First-principles data

Crystal & System & Method & Minimum interatomic distance between Cl of the adsorbed molecule and Mo of the substrate surface [angstrom] & Δz of the precursor's Mo from the undisturbed layer's top heavy atom, positive above it [angstrom] & q_Bader of the adsorbed molecule [e] \\
\hline
bare Mo(110) surface & MoCl5 adsorbed on a full inhibitor layer of thiophene (bound by thiophene → C4H4S*; 2.6 per nm²), less one molecule per cell,, surface cell area 1.54 nm² & r2SCAN+rVV10 & 2.52 & 1.5 & -1.48 \\